HfSi2 (Cmcm), (001) surface, C49 structure, axes c < a < b, 18.2 Å slab, relaxed in the 1×1 cell, cut between atomic planes 1.82 Å apart, with Hf and Si outermost on both sides, for the Si atom 0.20 Å below the outermost atom
functional: r²SCAN
outward relaxation relative to the bulk-terminated position: -0.06 Å
displacement parallel to the surface from the ideal bulk site: 0.03 Å
q_Bader: -0.59 e
nearest-neighbour Si-Si distance: 2.483 Å

cubic Rh (rhodium metal) (Fm-3m), {100}-microfaceted close-packed step (A step) on the (111) surface, unreconstructed monolayer-high step modeled by a (223) vicinal slab with 10.8 Å terraces, at the Rh site having 7 neighbors within a radius of 3.20 Å
functional: GGA-PBEsol
outward displacement from the bulk position normal to the vicinal surface: -0.12 Å
average bond length change relative to bulk: -1.8 %
occupied d-band center relative to the Fermi level: -2.30 eV

cubic Al (aluminum) (Fm-3m), close-packed step with a triangular microfacet (type B) between (111) terraces, unreconstructed monolayer-high step modeled by a (775) vicinal slab with 15.6 Å terraces, at the Al site having 7 neighbors within a radius of 3.41 Å
functional: GGA-PBEsol
outward displacement from the bulk position normal to the vicinal surface: -0.05 Å
average bond length change relative to bulk: -1.1 %

tetragonal MoSi2 (molybdenum disilicide) (I4/mmm), (101) surface, C11b, 17.8 Å slab model, p(1×1), relaxed, layer spacing d = 0.98 Å at the cleavage plane, both terminations Si, uppermost Si
functional: r²SCAN
outward relaxation relative to the bulk-terminated position: -0.17 Å
displacement parallel to the surface from the ideal bulk site: 0.10 Å
q_Bader: -0.13 e
nearest-neighbour Si-Si distance: 2.503 Å